Formula  Space group  Case  Functional  Surface energy γ [J/m²]
Mg3Zn16AlO(OH)20F19  P1  (011)-oriented surface  DFT-r2SCAN  0.70
La2CoCu2  Cmcm  (010) surface, no spin  DFT-PBEsol  0.72
hexagonal MgB2  -  (0001)-oriented surface  DFT-r2SCAN  2.09
RbTlGaAlS4  C2/c  (001) surface  DFT-r2SCAN  0.18
LiSc3O4  I4/mmm  (101)-oriented surface  DFT-r2SCAN  1.48
Sc2NiGa2  Amm2  (111) surface, no spin  DFT-r2SCAN  1.35
OsBe5  F-43m  (111)-oriented surface  DFT-r2SCAN  1.67
Sc17Ti4Ta4C21  P-1  (010)-oriented surface  DFT-r2SCAN  2.03
RhAl  Pnma  (001)-oriented surface  DFT-r2SCAN  1.63
AlTiSbO6  Pnc2  (013)-oriented surface  DFT-r2SCAN  1.48
Ca2Th3Ge3C  P6_3/mcm  (0001)-oriented surface  DFT-r2SCAN  1.11
FeCo2Si3  P2_12_12_1  (010)-oriented surface  DFT-r2SCAN  2.03